Simulation summary

orthorhombic In3 O2 Sr7 in Cmmm, orthorhombic was studied in DFT (r2SCAN) (remark: the magnetic order is undecided), where its maximum atomic magnetic moment μ_max equals 0.10 μ_B, its saturation magnetisation μ_0M_s equals 0.01 T and its magnitude of the spin polarization at the Fermi level equals 12 %.
Within hybrid DFT (HSE06), Hf3Ir2CuInSb2 in Imm2 is found to have a calculated electronic band gap of 0.98 eV.